First-principles data

According to DFT (PBEsol), AlNiRu2 (Fm-3m) has a lowest ω_opt(Γ) (< 0 if imaginary) of 148.3 cm-1. At the PET-OMat-S (machine-learned potential) level, RhNi3Nb4 (Pmmm) shows a lowest ω_opt(Γ) (< 0 if imaginary) of 88.76 cm-1. According to MACE-MPA-0 (machine-learned potential), In3Se2S (Immm) has a lowest ω_opt(Γ) (< 0 if imaginary) of 37.42 cm-1. At the PET-OMat-S+D3(BJ) (machine-learned potential) level, XeC2O4F2 (C2/m) shows a lowest ω_opt(Γ) (< 0 if imaginary) of 60.89 cm-1. According to GFN1-xTB (tight binding), Co6ZrSi4 (P-6m2) has a lowest ω_opt(Γ) (< 0 if imaginary) of 109.8 cm-1. At the SevenNet-l3i5 (machine-learned potential) level, InAu2Ni2Pd (P3m1) shows a lowest ω_opt(Γ) (< 0 if imaginary) of 15.84 cm-1. At the MACE-MPA-0 (machine-learned potential) level, NiRuPt2Si4 (Pm) shows a lowest ω_opt(Γ) (< 0 if imaginary) of 79.66 cm-1. At the PET-OMAD-S (machine-learned potential) level, Al4PAs3 (Amm2) shows a lowest ω_opt(Γ) (< 0 if imaginary) of 66.70 cm-1. According to PET-OMat-S (machine-learned potential), Cu4LiS4 (P-3m1) has a lowest ω_opt(Γ) (< 0 if imaginary) of 23.83 cm-1. According to DFT (PBEsol), Sr2Pd3CuBi4 (P-4m2) has a lowest ω_opt(Γ) (< 0 if imaginary) of -37.08 cm-1. According to PET-OMAD-S (machine-learned potential), ZnAg3 (Pm-3m) has a lowest ω_opt(Γ) (< 0 if imaginary) of 106.8 cm-1. At the SevenNet-0 (machine-learned potential) level, Cr2CdGeO6 (R3) shows a lowest ω_opt(Γ) (< 0 if imaginary) of 89.79 cm-1.